DFT results

At the r²SCAN+rVV10//rev-vdW-DF2 level, the reaction Ru(tmm)(CO)3* → Ru(CO)3* + tmm* on Ru(10-15) precovered with 2.4 tmm per nm² (1.69 nm² cell, tmm: trimethylenemethane) (remark: the same calculation in rev-vdW-DF2 missed its lab check on clean surfaces' barriers; the barrier may be far too high, as the path may not begin at the reactant's lowest pose) shows a transition-state level on the energy profile, with the gas-phase reactant as zero of -3.27 eV.